Calculated properties

crystal; space group; case; method; remark; result
Al2 Se1 Sn1; #122; -; PET-OMat-S (machine-learned potential); -; "elastic constant C44 28.93 GPa; Γ-point frequency of the computational cell's topmost phonon branch 328.0 cm⁻¹; polycrystalline Poisson's ratio ν (Hill average) 0.273; polycrystalline longitudinal sound velocity 4.509 km/s; shear sound speed (polycrystalline) 2.521 km/s; θD^el 276.1 K"
As1 B2 N1; #115; under an applied pressure of 4 GPa; PBEsol; -; average volume per atom 9.2 Å3/atom
Li2PtO3; C2/m; at 15 GPa; PBEsol; without LO-TO splitting; highest Γ-point phonon frequency 644 cm⁻¹
La2 Mg1 Y1; #225; -; BLYP; -; lowest optical-branch frequency at the BZ center (negative for an imaginary mode) 79.14 cm⁻¹